We ran rev-vdW-DF2 on the MoOCl4* + Si* → MoOCl3* + SiCl* step on the (110) surface of Mo (remark: this method puts whole depositions too far uphill) and found that its reaction energy relative to isolated adsorbed species, without coadsorbate interactions is -0.20 eV.
When the aqueous equilibrium [RuO(H2O)5]²⁺ + H2O2 ⇌ [Ru(HO2)(OH)(H2O)4]²⁺ + H2O (ligand, in any protonation state: peroxide) is calculated with ωB97M-V/C-PCM//B3LYP-D4 with no outer waters (remark: not checked against measurements, and ωB97M-V/SMD's mean absolute error on binding constants is 8.1 log units), the log10(Keq) at T = 25 °C is 2.3.
We ran r2SCAN meta-GGA on the Σ9 (111)/(-1-15)[1-10] asymmetric tilt grain boundary in rock-salt HfN (remark: not checked against measurements; a lower structure may exist) and found that its work of separation is 3.01 J m⁻².
We ran PBEsol ΔSCF on r²SCAN+rVV10 geometries on an N atom (in C9H23HfN2O; bonded to 2 C and Hf; one of 2 alike) of the adsorbed product of the step O-Hf(NEtMe)3* + iPrOH → O-Hf(NEtMe)2(OiPr)* + HNEtMe (earlier: Hf(NEtMe)4 binds at O-H and loses NEtMe as HNEtMe) on SiO2(101) (α-cristobalite, single SiOH: 4.9 nm⁻²) (coverage 0.61 per nm²) (remark: not checked against measurements; the product may have lower forms) and found that its N 1s BE shift with respect to N attached to 2 C and one Hf in gas-phase tetrakis(ethylmethylamino)hafnium is -0.13 eV.
When gaseous RuCl2(CO)3 is calculated with ωB97M-V//PBE0-D3(BJ), the spin multiplicity of the ground state is 1.
When the reaction SiH2* → SiH* + H* (decomposition of an adsorbed fragment; the group's H moves to a surface Si atom that is two bonds from its site) bridging the two atoms of one dimer (Si and Ge) on clean Si(001)-(2×1) apart from the reaction site (2.36 nm² cell) is calculated with r²SCAN+rVV10 (remark: the path was followed in a higher electronic state), the ΔZPE of reaction is -0.02 eV.
When the reaction Si-O + H2O → Si-OH + H-O of one molecule with one Si-O bond in borosilicate glass with four B to 15 Si (modelled as Si30B8O72) (mean over 3 typical bonds) is calculated with rev-vdW-DF2 on r²SCAN+rVV10 geometries (remark: the same calculation in r2SCAN+rVV10 missed its lab check on reaction energies; the glass is a bond-switching model), the reaction energy relative to the gas-phase molecule and the pristine glass (negative = exothermic) is 0.39 eV.
When a Ga atom (neighbours O at 1.77, 1.79 and 1.88 Å; nearest metal Zn at 2.94 Å; 1.78 Å from the defect) at an O vacancy (charge +1; the missing O was bonded to 2 Ga and 1 Zn; nearest metals Ga at 1.8 Å, Ga at 1.8 Å, Zn at 2.4 Å, Ga at 3.9 Å and In at 3.9 Å) in InGaZnO4 in the amorphous phase is calculated with r2SCAN meta-GGA (remark: not checked against measurements; a learned potential made the glass; this method's Ga and In couplings were 30 to 70% too small in two measured radicals; the isotropic part lacks core polarization; this form is never the stable one in HSE06), the isotropic ⁶⁹Ga hyperfine interaction A_iso is 578 MHz, the ⁶⁹Ga hyperfine tensor principal component with the smallest absolute value is 527 MHz, the principal ⁶⁹Ga hyperfine coupling constant of intermediate magnitude is 531 MHz and the principal ⁶⁹Ga hyperfine coupling constant of largest magnitude is 675 MHz.
We ran optB88-vdW//rev-vdW-DF2 on the reaction CH3NCH* → CH3N* + CH* on Si-terminated C54-TiSi2(111) (remark: the same calculation in rev-vdW-DF2 missed its lab check; the surface itself rearranges) and found that its activation energy (Ea) relative to the adsorbed reactant state is 0.93 eV.
When the aqueous oxidation of the Si-C bond of Si(OH)3-CH2SiH3 (a cluster model of SiC or SiCO) by peracetic acid (3 further explicit waters, etchant at 1 mol/L, multistep oxidation) is calculated with ωB97M-V/C-PCM//B3LYP-D4 (remark: this method missed its lab check; the change with temperature is unreliable; probably too high, as this functional overestimates saddles with a long O-O bond), the log10 of the reaction rate per bond in 1/s from the Eyring equation at 80 °C with 1 M etchant is -13.3.
We ran rev-vdW-DF2//r²SCAN+rVV10 on RuO4 adsorbed on a full inhibitor layer of isopropanol (bound by iPrOH → C3H7O* + ½ H2; 3.8 per nm²) on Ru (0001), bare (1.57 nm² cell) (remark: not checked against measurements; the inhibitors move aside, over an unknown barrier) and found that its E_ads of the molecule (negative = bound) is -4.04 eV.
We ran transition-state theory with Eckart tunneling on ωB97M-V//ωB97X-D3(BJ) on the gas-phase oxidative addition CuCl + SiH2Cl2 → Cu(SiH2Cl)Cl2 (remark: this method missed its lab check on rates; needs a change of spin, so may be far slower; may be far slower at low pressure; a path in another spin may be far faster) and found that its triplet-channel log₁₀[k∞(100 °C)/(cm³ molecule⁻¹ s⁻¹)] is -48.5, its triplet-channel log₁₀[k∞(200 °C)/(cm³ molecule⁻¹ s⁻¹)] is -41.0, its triplet-channel log₁₀[k∞(300 °C)/(cm³ molecule⁻¹ s⁻¹)] is -36.0 and its triplet-channel log₁₀[k∞(400 °C)/(cm³ molecule⁻¹ s⁻¹)] is -32.5.
We ran r²SCAN+rVV10 on a 2-atom Rh cluster on Si(111), with one CH3 on each top Si atom (lowest heaped or upright form) (remark: may include a change of the surface itself) and found that its d_min(Rh-Rh) in the cluster is 2.46 angstrom, its closest contact with a surface H atom is 1.91 angstrom, its net Bader charge of the cluster is -0.06 e, its Hirshfeld-partitioned net spin moment on the supported cluster is 1.7 μB and its energy to detach the cluster from the support with its shape held frozen (positive if bound) is 2.12 eV.
When HF(ads) on bare monoclinic-phase HfO2(-111) (coverage 0.76 per nm², reacted: split into F (on Hf) and H (on O), 1 F-H bond opened) is calculated with r²SCAN+rVV10, the non-local van der Waals contribution to the adsorption energy is -0.13 eV.
We ran HSE06 ΔSCF on r²SCAN geometries on the P(Si)–P(Si) pair in β-silicon nitride (space group #176) (charge -2, atom: N with 1 P at 1.53 Å and 1 Si at 1.66 Å, 1.5 Å from the defect) (remark: such values missed their lab check) and found that its nitrogen 1s core-electron binding energy minus its value at the same site in the defect-free lattice is -2.13 eV and its N 1s core-level binding energy shift relative to the average over N sites in the perfect crystal is -2.44 eV.
We ran RPBE on an ordered alloy with Mn on 1 of 8 Al sites in AlN (space group P63mc) (wurtzite structure, neutral Al7MnN8 cell of symmetry P3m1, in tension along [0001], other stresses relaxed) and found that its true stress at 15% elongation is 32.3 GPa, its true stress at 15.6% elongation is 32.3 GPa, its true stress at 16.2% elongation is 32.1 GPa and its true stress at 16.6% elongation is 31.0 GPa.
We ran B2GP-PLYP-D3(BJ)//ωB97X-D3(BJ) on the ionizing collision of an electron with a free RuI2(CO)4 molecule producing RuI(CO)4 + I⁺ + 2e (remark: not checked against measurements; includes a large, rough spin-orbit shift) and found that its 0 K thermochemical threshold energy is 12.52 eV.
When an adatom of Li on free-standing monolayer 1T-SnS2 is calculated with HSE06 hybrid DFT, the equilibrium charge state at midgap is 1 e, the most positive stable charge state is 1 e and the minimum stable charge state is 0.00 e.
We ran LC-ωPBE-D3(BJ)/SMD//B3LYP-D4 on SiF2(SiH3)2 + H2O2 → SiF2(SiH3)(OSiH3) + H2O (in water) (undissociated molecules at 1 mol/L in pure water, no explicit solvent) (remark: checked against only a few measurements) and found that its reaction free energy at 25 °C is -538.9 kJ mol⁻¹.
We ran LAK on r²SCAN geometries on an H atom (neighbours Zn at 1.69 Å (which has 3 O), Zn at 1.79 Å (3 O); nearest O at 2.84 and 2.84 Å) at an O vacancy holding one H (charge +1; as H on metal; the missing O was bonded to 1 In and 3 Zn; nearest metals Zn at 1.9 Å, Zn at 2.0 Å, In at 2.3 Å, Zn at 2.4 Å and Zn at 3.1 Å) in amorphous In-Zn-O with In:Zn = 1:3 (remark: such values missed their lab check, which had only other elements; a learned potential made the glass; the sign means little, as η is near 1) and found that its NQCC C_Q for ²H is 0.036 MHz and its ηQ is 0.97.
When the surface reaction CH3CCH* → CH3CC* + H* on the Al-terminated γ-TiAl(110) surface is calculated with optB88-vdW//rev-vdW-DF2 (remark: the same calculation in rev-vdW-DF2 missed its lab check), the activation energy (Ea) relative to the adsorbed reactant state is 0.54 eV and the transition-state energy referenced to the vapor-phase reactant is -1.89 eV.
When the Li(Al) defect in L12 scandium trialuminide is calculated with RPBE (remark: not checked against measurements), the V_rel is 1.8 Å³, the (dE_f/dε_∥)_min over orientations, (001) biaxial strain, tension positive is -19 meV/%, the maximum dE_f/dε over defect orientations for biaxial tensile strain in the (001) plane is -7 meV/%, the strain sensitivity of the defect formation energy under [100] uniaxial tensile stress, signed minimum over orientations is -12 meV/% and the highest slope of formation energy vs. tensile strain among defect orientations, uniaxial stress along [100] is -3 meV/%.
When Al(NH3)Cl3 in the solid state (molecular crystal, space group Pbca, 8 formula units per primitive cell) is calculated with r²SCAN-D4//rev-vdW-DF2 (remark: the same calculation in rev-vdW-DF2 missed its lab check on differences between like compounds), the E_sub (no ZPE or thermal corrections) is 107.3 kJ mol⁻¹, the molar enthalpy of sublimation at T = 298 K is 102.8 kJ mol⁻¹ and the DFT-D4 dispersion term in the electronic sublimation energy is 29.2 kJ mol⁻¹.
When aqueous-phase Si–N bond breaking by HF in silicon nitride modeled by the Si(NH2)F2-NHSiH3 cluster (3 further explicit waters, etchant at 1 mol/L, associative path) is calculated with PBE0-D3(BJ)/SMD//B3LYP-D4 (remark: this method missed its lab check; ωB97M-V's Si-N barriers are far below those from measured etch rates), the Gibbs energy of activation at 25 °C taken as the largest increase from the reactants or any preceding minimum is 39.8 kJ mol⁻¹ and the log10 of the reaction rate per bond in 1/s from the Eyring equation at 25 °C with 1 M etchant is 5.8.